Simulation summary

Task: estimate the DFT (r2SCAN) result for Na3Sc3ZrS8 (space group R-3m).
Answer: field gradient Vzz (Na) -0.31 ×10²¹ V/m², field gradient's asymmetry (Na) 0.41, quadrupole coupling size (Na) 0.783 MHz, highest NQR line (Na) 0.402 MHz, field gradient Vzz (Sc) -0.138 ×10²¹ V/m² and field gradient's asymmetry (Sc) 0.56

Q: What does r2SCAN+U give for Fe3O2(PO4)2 (space group P21/c)?
A: The field gradient Vzz (P) is 1.90 ×10²¹ V/m² and the field gradient's asymmetry (P) is 0.91.